r²SCAN+rVV10 run on rhombohedral Nb3In2S6 in R32, #155 finished: exfoliation energy = 26.7 meV/Å², exfoliation energy = 71 meV/atom, layer states at Fermi level = 0.25 per eV per atom, layer work function = 4.31 eV, layer thickness between outermost nuclei = 7.08 Å
r²SCAN+rVV10 run on monoclinic AsO2 in P21/m, #11 finished: exfoliation energy = 21.6 meV/Å², exfoliation energy = 56 meV/atom, layer ionisation energy = 7.40 eV, layer electron affinity = 3.13 eV
r²SCAN+rVV10 run on hexagonal InS in P63/mmc, #194 finished: exfoliation energy = 15.2 meV/Å², exfoliation energy = 49 meV/atom, exfoliation energy from a better stacking = 15.6 meV/Å², layer ionisation energy = 6.67 eV
r²SCAN+rVV10 run on TaWS4 in Pm finished: exfoliation energy = 24.4 meV/Å², exfoliation energy = 75 meV/atom, layer states at Fermi level = 0.34 per eV per atom, layer work function = 6.02 eV, layer thickness between outermost nuclei = 3.12 Å
r²SCAN+rVV10 run on orthorhombic TlH2SI in Pmma, #51 finished: exfoliation energy = 16.5 meV/Å², exfoliation energy = 77 meV/atom, layer ionisation energy = 4.43 eV, layer electron affinity = 1.53 eV
r²SCAN+rVV10 run on C5H6AgN3O3 in P1 finished: exfoliation energy = 20.8 meV/Å², exfoliation energy = 30 meV/atom, exfoliation energy without relaxing the layer = 25.4 meV/Å², layer step in vacuum level = 0.14 eV, layer thickness between outermost nuclei = 7.15 Å
r²SCAN+rVV10 run on TaS5 in P21/m finished: exfoliation energy = 18.0 meV/Å², exfoliation energy = 61 meV/atom, layer states at Fermi level = 0.27 per eV per atom, layer work function = 4.93 eV, layer net moment = 0.12 μB per formula unit
r²SCAN+rVV10 run on NbNiTeSe in Pmna finished: exfoliation energy = 24.5 meV/Å², exfoliation energy = 75 meV/atom, exfoliation energy from a better stacking = 25.0 meV/Å², layer states at Fermi level = 0.57 per eV per atom, layer work function = 4.77 eV
r²SCAN+rVV10 run on monoclinic GdN3O9 in P21/c, #14 finished: exfoliation energy = 15.0 meV/Å², exfoliation energy = 17 meV/atom, layer ionisation energy = 8.58 eV, layer electron affinity = 4.71 eV
r²SCAN+rVV10 run on monoclinic PdAsTe4 in P2/m, #10 finished: exfoliation energy = 26.1 meV/Å², exfoliation energy = 115 meV/atom, exfoliation energy from a better stacking = 32.0 meV/Å², layer states at Fermi level = 0.59 per eV per atom, layer work function = 5.00 eV
r²SCAN+rVV10 run on monoclinic Pd2NiBa6 in C2/m, #12 finished: exfoliation energy = 33.2 meV/Å², exfoliation energy = 198 meV/atom, layer states at Fermi level = 0.85 per eV per atom, layer work function = 2.36 eV, layer net moment = 0.40 μB per formula unit
r²SCAN+rVV10 run on Cu2TiS3 in P21/m finished: exfoliation energy = 19.9 meV/Å², exfoliation energy = 62 meV/atom, layer ionisation energy = 5.56 eV, layer electron affinity = 5.04 eV
r²SCAN+rVV10 run on monoclinic SnPdSe4 in C2/m, #12 finished: exfoliation energy = 24.2 meV/Å², exfoliation energy = 99 meV/atom, layer ionisation energy = 5.91 eV
r²SCAN+rVV10 run on tetragonal ordered FeTe0.5Se0.5 in P4mm, #99 finished: exfoliation energy = 21.0 meV/Å², exfoliation energy = 79 meV/atom, layer ionisation energy = 4.74 eV, layer electron affinity = 4.57 eV
r²SCAN+rVV10 run on SrCaCuAl in R3m finished: exfoliation energy = 39.5 meV/Å², exfoliation energy = 161 meV/atom, exfoliation energy from a better stacking = 40.0 meV/Å², layer states at Fermi level = 0.51 per eV per atom, layer step in vacuum level = 0.18 eV
r²SCAN+rVV10 run on trigonal Re2RaO8 in P-3m1, #164 finished: exfoliation energy = 25.3 meV/Å², exfoliation energy = 94 meV/atom, layer ionisation energy = 8.90 eV, layer electron affinity = 3.96 eV
r²SCAN+rVV10 run on monoclinic PaScS4 in C2/m, #12 finished: exfoliation energy = 15.5 meV/Å², exfoliation energy = 67 meV/atom, layer ionisation energy = 6.85 eV, layer electron affinity = 5.13 eV
r²SCAN+rVV10 run on Ta2CTe2 in P-3m1 finished: exfoliation energy = 26.5 meV/Å², exfoliation energy = 54 meV/atom, layer states at Fermi level = 0.21 per eV per atom, layer band overlap = 0.45 eV, layer work function = 4.38 eV
r²SCAN+rVV10 run on BiSb in R3m finished: exfoliation energy = 27.4 meV/Å², exfoliation energy = 234 meV/atom, exfoliation energy without relaxing the layer = 35.3 meV/Å², layer step in vacuum level = 0.63 eV
r²SCAN+rVV10 run on orthorhombic RhNbS4 in Pmn21, #31 finished: exfoliation energy = 21.9 meV/Å², exfoliation energy = 72 meV/atom, layer ionisation energy = 6.17 eV, layer electron affinity = 5.66 eV, layer thickness between outermost nuclei = 3.21 Å
r²SCAN+rVV10 run on rhombohedral GaPtSrBa in R3m, #160 finished: exfoliation energy = 35.0 meV/Å², exfoliation energy = 149 meV/atom, exfoliation energy from a better stacking = 35.7 meV/Å², layer states at Fermi level = 1.00 per eV per atom, layer step in vacuum level = 0.05 eV
r²SCAN+rVV10 run on rhombohedral PdTe in R-3m, #166 finished: exfoliation energy = 45.7 meV/Å², exfoliation energy = 159 meV/atom, layer states at Fermi level = 0.76 per eV per atom, layer work function = 5.01 eV, layer thickness between outermost nuclei = 3.99 Å
r²SCAN+rVV10 run on tetragonal WNi2Se4 in I-42m, #121 finished: exfoliation energy = 21.0 meV/Å², exfoliation energy = 90 meV/atom, layer states at Fermi level = 0.54 per eV per atom, layer work function = 4.94 eV
r²SCAN+rVV10 run on monoclinic TaSe2 in C2/m, #12 finished: exfoliation energy = 24.9 meV/Å², exfoliation energy = 88 meV/atom, layer states at Fermi level = 0.42 per eV per atom, layer work function = 5.03 eV, layer thickness between outermost nuclei = 3.39 Å
r²SCAN+rVV10 run on monoclinic PuCrO6 in C2, #5 finished: exfoliation energy = 18.8 meV/Å², exfoliation energy = 61 meV/atom, layer ionisation energy = 8.14 eV
r²SCAN+rVV10 run on monoclinic ordered SnSe0.5S1.5 in Cm, #8 finished: exfoliation energy = 16.2 meV/Å², exfoliation energy = 64 meV/atom, layer step in vacuum level = 0.18 eV
r²SCAN+rVV10 run on orthorhombic PdGeS3 in Cmc21, #36 finished: exfoliation energy = 15.9 meV/Å², exfoliation energy = 33 meV/atom, layer ionisation energy = 5.77 eV, layer electron affinity = 4.81 eV
r²SCAN+rVV10 run on triclinic C13H12Cl2N4OPb in P-1, #2 finished: exfoliation energy = 21.0 meV/Å², exfoliation energy = 29 meV/atom, exfoliation energy without relaxing the layer = 27.4 meV/Å²
r²SCAN+rVV10 run on monoclinic ZrNi2Te3 in P21/m, #11 finished: exfoliation energy = 22.2 meV/Å², exfoliation energy = 79 meV/atom, layer states at Fermi level = 0.45 per eV per atom, layer work function = 4.91 eV, layer net moment = 1.14 μB per formula unit
r²SCAN+U+rVV10 run on trigonal Sn2NiF6 in P-3, #147 finished: exfoliation energy = 20.8 meV/Å², exfoliation energy = 68 meV/atom, layer ionisation energy = 7.27 eV
r²SCAN+rVV10 run on In2S3 in Cmc21 finished: exfoliation energy = 18.2 meV/Å², exfoliation energy = 46 meV/atom, layer ionisation energy = 7.11 eV, layer electron affinity = 4.76 eV
r²SCAN+rVV10 run on rhombohedral MgBi2Se4 in R-3m, #166 finished: exfoliation energy = 18.2 meV/Å², exfoliation energy = 37 meV/atom, layer ionisation energy = 5.96 eV